Calculated properties

rhombohedral SnGeSe3 [R-3, rhombohedral] | MACE-MPA-0 (machine-learned potential) | formation energy -0.23 eV per atom
Co6Zn3SiGe2 [Cmmm] | DFT (PBEsol) (remark: doubtful: it relaxed to a cell whose proportions differ from the given one's by over 8%) | formation energy -0.25 eV per atom
Ba2Sr2As2O [I4/mmm] | DFT (PBEsol) | formation energy -1.67 eV per atom
cubic Al2NiPt [Fm-3m, cubic] | RPA@r2SCAN | formation energy -0.81 eV per atom
trigonal Al2GaBSb4 [P3m1, trigonal] | hybrid DFT (HSE06) (remark: doubtful: it includes the strain energy of another functional's geometry) | formation energy 0.03 eV per atom
trigonal Sn3S3Se2Te [P3m1, trigonal] | r2SCAN+rVV10 | formation energy -0.43 eV per atom
SrMoSe4 [I41/a] | PET-OMat-S (machine-learned potential) | formation energy -0.77 eV per atom
rhombohedral RhV3Hf2 [R-3m, rhombohedral] | DFT-LDA (remark: doubtful: it includes the strain energy of another functional's geometry) | formation energy -0.33 eV per atom